DFT results

Within r²SCAN on r²SCAN+rVV10 geometries, a surface Mo atom (bonded to 2 O and 10 Mo, and to Cl of the adsorbate; 1.1 Å below the adsorbate-free surface's top heavy atom; one of 2 alike) beside intact adsorbed TaCl5 on O(2×1)/Mo(110) with threefold-hollow adsorption at θ_O = 0.5 (coverage 0.89 per nm²) (remark: at best metastable, as a reacted form is lower) is found to have a Bader effective charge of molybdenum in the ground state of 0.59 e and a Bader charge on core-ionised Mo, counting the hole's positive charge of 0.15 e.